Calculated properties

Q: What does r2SCAN+rVV10 give for rhombohedral BaNiF6 (space group #166)?
A: The magnetic moment is 0.00 μB/atom.

Q: What does r2SCAN+rVV10 give for Ba3ThTl2Pb6 (space group P-3m1)?
A: The ρ is 9.09 g/cc, the E_coh per atom is 3.53 eV atom⁻¹ and the total DOS at the Fermi energy is 0.112 per eV per atom.

Task: estimate the r2SCAN meta-GGA result for the (20-21) surface of hexagonal Ti2GaN (space group #194).
Answer: γ_surf 1.90 J/m²

Q: What does r2SCAN with the coupling to phonons give for Tm6YS8 (space group Fm-3m)?
A: The Sommerfeld constant γ from r2SCAN is 14.11 mJ/(mol K²).

Task: estimate the r2SCAN+U result for monoclinic SrLaTaVO6 (space group #7).
Answer: ρ 7.15 g/cc and energy relative to the most stable decomposition products -13 meV per atom

Task: estimate the r2SCAN meta-GGA result for orthorhombic LiNi3 (space group #44).
Answer: ρ 7.21 g/cc, energy relative to the most stable decomposition products 13 meV per atom, E_coh per atom 3.87 eV atom⁻¹ and total DOS at the Fermi energy 0.65 per eV per atom

Task: estimate the HSE06 hybrid DFT result for ScSbTe3 (space group R3m).
Answer: calculated energy band gap 0.60 eV

Q: What does r2SCAN's bands fitted to HSE06's (with spin-orbit coupling) give for trigonal HfMoTe2SeS (space group #164) (temperature: 300, bands: hse06, doping: 20)?
A: The signed HSE06+SOC energy gap of the underlying bands (negative = overlap) is 0.09 eV.

Q: What does Boltzmann equation in the hybrid HSE06 give for SnSi4 (space group Cmcm) (temperature: 300)?
A: The mean phonon thermal conductivity at 300 K from Boltzmann transport with the HSE06 hybrid functional is 23.77 W/m-K, the average frequency-normalised phonon broadening at 300 K at the HSE06 level is 0.4 % and the HSE06 BTE fraction of phonon thermal conductivity arising from intermode tunneling at 300 K is 0.54 %.

Task: estimate the r2SCAN meta-GGA result for Mg2Be2Al2Te7 (space group C2).
Answer: rigidity modulus 21 GPa and modulus of elasticity 53 GPa

Q: What does r2SCAN meta-GGA give for tetragonal BaAgTeF (space group #129)?
A: The ρ is 6.49 g/cc, the energy relative to the most stable decomposition products is -46 meV per atom and the E_coh per atom is 4.21 eV atom⁻¹.

Q: What does r2SCAN+rVV10 give for the (010) surface of orthorhombic ordered SnTe0.5Se0.5 (space group #26)?
A: The γ_surf is 0.33 J/m².